Computed values

ZrTi2O (Cmmm) / r²SCAN+rVV10 / formation energy per atom -1.6 eV per atom
B2 LiTl / r2SCAN meta-GGA / formation energy per atom -0.3 eV per atom [expt.: formation enthalpy -53.6 kJ/mol (β-brass type, 298 K)]
LaMn2Ge2(103) surface (I4/mmm) / RPBE / H adsorption energy (RPBE) 0.03 eV / S adsorption energy (RPBE) -1.44 eV / hydrogen adsorption energy minus sulfur adsorption energy calculated with the RPBE functional 1.47 eV
pyrite-type RuS2 (Pa-3) / r²SCAN, without spin-orbit coupling, over all directions / electron band mass 0.38 m_0